monoclinic MgAgAl4 (space group C2/m), (001) biaxial strain, ε = +1.6% by vdW-DF (remark: doubtful) => E(ε) − E(0) 2.205 meV per atom
MgZn3O4 (space group P-4m2), +2% biaxial strain in the (001) plane by vdW-DF2 => E(ε) − E(0) 3.125 meV per atom, ⟨σ∥⟩ (tension positive) 2.011 GPa
tetragonal Sr4Ti3O10 (space group I4/mmm), (001) biaxial strain, ε = +1% by PET-OMAD-S (machine-learned potential) => E(ε) − E(0) 2.359 meV per atom, ⟨σ∥⟩ (tension positive) 3.014 GPa
monoclinic ZnV2O6 (space group C2), shear strain of +5.4% between the [010] and [001] directions by PET-MAD-S 1.6 (machine-learned potential) (remark: doubtful) => E(ε) − E(0) 4.300 meV per atom, τ_shear 1.880 GPa
rhombohedral YAl3O6 (space group R3), +2.25% uniaxial deformation along [0001] by BLYP => E(ε) − E(0) 3.890 meV per atom, longitudinal stress in uniaxial tension (+) or compression (−) 5.502 GPa
AlB2N3 (space group P-4m2), +1% biaxial strain in the (001) plane by PET-OMAD-S (machine-learned potential) => E(ε) − E(0) 2.643 meV per atom, ⟨σ∥⟩ (tension positive) 5.772 GPa
orthorhombic CdBe4S2Se3 (space group Imm2), -3% uniaxial deformation along [010] by DFT-r2SCAN => E(ε) − E(0) 6.660 meV per atom, longitudinal stress in uniaxial tension (+) or compression (−) -4.054 GPa
orthorhombic Ca2HgF6 (space group Immm), (001) biaxial strain, ε = -1.2% by PET-MAD-S 1.6 (machine-learned potential) => E(ε) − E(0) 1.801 meV per atom, ⟨σ∥⟩ (tension positive) -1.709 GPa
rhombohedral ordered AlAs0.4P0.6 (space group R3m), (0001) biaxial strain, ε = +0.75% by DFT-r2SCAN => E(ε) − E(0) 1.413 meV per atom, ⟨σ∥⟩ (tension positive) 1.391 GPa
HfO2 (space group Pca21), -3% uniaxial strain along [001] by PET-MAD-S 1.6 (machine-learned potential) => E(ε) − E(0) 11.69 meV per atom, longitudinal stress in uniaxial tension (+) or compression (−) -10.83 GPa
zinc blende BP (space group F-43m), (111) biaxial strain, ε = -3.6% by DFT-PBEsol => E(ε) − E(0) 47.77 meV per atom, ⟨σ∥⟩ (tension positive) -18.97 GPa
Zr3SSe5 (space group P3m1), +2% biaxial strain in the (0001) plane, other dimensions held by PET-OMat-S+D3(BJ) (machine-learned potential) => E(ε) − E(0) 7.860 meV per atom, ⟨σ∥⟩ (tension positive) 2.516 GPa
tetragonal ordered Mg0.4Zn0.6Te (space group I-4m2), -0.75% uniaxial deformation along [110] by DFT (LDA) => E(ε) − E(0) 0.157 meV per atom, longitudinal stress in uniaxial tension (+) or compression (−) -0.224 GPa
tetragonal ZnPbP2 (space group I-42d), (001) biaxial strain, ε = +2% by PET-OMat-S+D3(BJ) (machine-learned potential) => E(ε) − E(0) 4.775 meV per atom, ⟨σ∥⟩ (tension positive) 1.593 GPa
monoclinic KBiO2 (space group C2/c), (010) biaxial strain, ε = +3% by DFT (LDA) => E(ε) − E(0) 11.87 meV per atom, ⟨σ∥⟩ (tension positive) 3.562 GPa
orthorhombic SrO2 (space group Cmcm), -1% uniaxial deformation along [100] by DFT-r2SCAN => E(ε) − E(0) 0.058 meV per atom, longitudinal stress in uniaxial tension (+) or compression (−) -0.105 GPa
trigonal Hg4Zn2S3Se3 (space group P3m1), (0001) biaxial strain, ε = -2.25% by DFT-r2SCAN => E(ε) − E(0) 7.195 meV per atom, ⟨σ∥⟩ (tension positive) -2.043 GPa
Ag2CdGeS4 (space group I-42m), +1% uniaxial strain along [100] by PBEsol+D3(BJ) => E(ε) − E(0) 0.143 meV per atom, longitudinal stress in uniaxial tension (+) or compression (−) 0.204 GPa
zinc blende BeS (space group F-43m), +2% uniaxial deformation along [110] by PET-OMat-S+D3(BJ) (machine-learned potential) => E(ε) − E(0) 2.877 meV per atom, longitudinal stress in uniaxial tension (+) or compression (−) 3.319 GPa
rhombohedral ordered Mg0.25Cd0.75S (space group R3m), (10-10) biaxial strain, ε = -1.5% by PET-OMAD-S (machine-learned potential) => E(ε) − E(0) 2.492 meV per atom, ⟨σ∥⟩ (tension positive) -1.119 GPa
rhombohedral BaSrAsI (space group R3m), (11-20) biaxial strain, ε = -0.8% by DFT-r2SCAN => E(ε) − E(0) 0.860 meV per atom, ⟨σ∥⟩ (tension positive) -0.445 GPa
orthorhombic Ta6NiPt3 (space group Amm2), +1.5% biaxial strain parallel to (100), zero out-of-plane strain by PET-OMat-S (machine-learned potential) => E(ε) − E(0) 11.05 meV per atom, ⟨σ∥⟩ (tension positive) 6.751 GPa
B1 SrSe, (001) biaxial strain, ε = -1.2% by mBEEF => E(ε) − E(0) 3.605 meV per atom, ⟨σ∥⟩ (tension positive) -1.391 GPa
β-Ga2O3, (010) biaxial strain, ε = -1.5% by vdW-DF-cx => E(ε) − E(0) 4.952 meV per atom, ⟨σ∥⟩ (tension positive) -4.975 GPa